- SrAu$_{2}$ZnSn (I$\bar{4}$m2): PET-MAD-S 1.6 (machine-learned potential) elastic tensor component C$_{44}$ 23.47 GPa, Poisson's ratio (Voigt–Reuss–Hill average) 0.383, longitudinal sound speed in the polycrystalline material 3.138 km/s, transverse sound velocity v$_{t}$ of the polycrystalline aggregate 1.365 km/s, Debye characteristic temperature from elastic data 160.7 K
- PtSeO$_{4}$ (I$\bar{4}$), in the PtSO$_{4}$ lattice: r2SCAN meta-GGA (remark: doubtful: two programs disagree under PBEsol) mean bond length between the Se site and its 4 nearest neighbours 1.674 angstrom
- Hf$_{4}$CoAg (P4/mmm): HSE06 hybrid DFT mean atomic volume 19.6 Å³ per atom
- BaSnF4 (Amm2): r2SCAN meta-GGA crystal density 4.812 g/cm3, average distance from each atom to its closest neighbor 2.293 angstrom, a-axis length 5.754 angstrom, lattice parameter b 6.340 angstrom, unit-cell edge length c 6.282 angstrom, mean bond length between the Sn site and its 4 nearest neighbours 2.214 angstrom; vs observed: BaSnF4 (tetragonal, P4/nmm): density 5.15 g/cm³ (X-ray density)
- Ga$_{5}$N$_{2}$As$_{2}$Sb (R3m): DFT (PBEsol) Voigt–Reuss–Hill shear modulus 29.67 GPa, Hill-averaged Young's modulus 79.14 GPa, elastic tensor component C$_{11}$ 109.8 GPa, elastic tensor component C$_{12}$ 67.73 GPa, elastic tensor component C$_{13}$ 49.00 GPa, elastic tensor component C$_{33}$ 168.2 GPa
- CdZn$_{5}$SSe$_{5}$ (Cm), +3.6% [001]/[010] shear strain: r2SCAN meta-GGA strain energy E$_{s}$ 2.216 meV atom⁻¹, shearing stress 0.853 GPa
- TiClI$_{3}$ (P6$_{3}$mc), at a pressure of 1.5 GPa: optB88-vdW calculated band gap 1.42 eV
- SrMg4Sc (F-43m), +2.4% uniaxial strain along [110], other dimensions held: WC N(E) within ~0.2 eV of E$_{F}$ 0.881 states/eV per atom, strain energy E$_{s}$ 3.272 meV atom⁻¹, uniaxial stress σ (positive in tension) 1.534 GPa
- MgCd3ZnTe5 (R3m): SOGGA enthalpy of formation -0.40 eV/atom
- NaZr$_{2}$BiTe$_{2}$ (R$\bar{3}$m): BLYP N(E) within ~0.2 eV of E$_{F}$ 0.445 states/eV per atom
- Sc$_{2}$MoZn (P4/mmm): DFT (PBEsol) K$_{0}$ 94 GPa
- Y$_{4}$AgAl$_{3}$ (I4/mmm): PET-OMat-S (machine-learned potential) min. optical phonon freq. at Γ (imag. as negative) 45.84 cm⁻¹
- Ti6PdSn (Pm-3): PET-OMAD-S (machine-learned potential) (remark: without LO-TO splitting) ω$_{max}$(Γ) 274 cm⁻¹
- Cr$_{3}$MnIn$_{2}$ (P4mm): MACE-MPA-0 (machine-learned potential) mean atomic volume 15.5 Å³ per atom
- LaCaSi$_{4}$ (P6/mmm): HSE06 hybrid DFT calculated band gap 0.00 eV
- La4Sc (I4/m): DFT (PBEsol) K$_{0}$ 31 GPa